Task: estimate the r2SCAN result for RbGaHf2O6 (space group P4/mmm) (at 5 GPa).
Answer: lattice parameter a 5.910 Å, length of lattice vector c 4.007 Å, density ρ 7.217 g cm⁻³, nearest-neighbor distance averaged over all atoms 2.048 Å, minimum distance from Ga to its nearest neighbors 1.903 Å and longest Ga bond length in the first coordination shell 1.903 Å